First-principles data

orthorhombic ordered HgS$_{0.2}$Te$_{0.8}$ (Imm2)
functional: PET-OMAD-S (machine-learned potential)
remark: without LO-TO splitting
top zone-centre optical mode: 238 cm^-1

HfSn2SSe5 (Cm)
functional: PET-OMat-S+D3(BJ) (machine-learned potential)
remark: without LO-TO splitting
top zone-centre optical mode: 282 cm^-1

cubic Cu$_4$OSe (P$\bar{4}$3m)
functional: DFT-PBEsol
remark: without LO-TO splitting
top zone-centre optical mode: 602 cm^-1

trigonal Ru$_3$Co$_2$NiAl$_6$ (P$\bar{3}$m1)
functional: SevenNet-0 (machine-learned potential)
remark: without LO-TO splitting
top zone-centre optical mode: 312 cm^-1

orthorhombic Cd$_2$Zn$_3$Se$_4$Te (Imm2)
functional: PET-MAD-S 1.6 (machine-learned potential)
remark: without LO-TO splitting
top zone-centre optical mode: 219 cm^-1

orthorhombic Zr$_2$PtNi (Amm2)
functional: PET-OMat-S (machine-learned potential)
remark: without LO-TO splitting
top zone-centre optical mode: 186 cm^-1

trigonal KAgBr$_2$ (P$\bar{3}$m1)
functional: DFT-PBEsol
remark: without LO-TO splitting
top zone-centre optical mode: 149 cm^-1

monoclinic ordered Sc$_{0.6}$In$_{0.4}$N (C2/m)
functional: PET-MAD-S 1.6 (machine-learned potential)
remark: without LO-TO splitting
top zone-centre optical mode: 615 cm^-1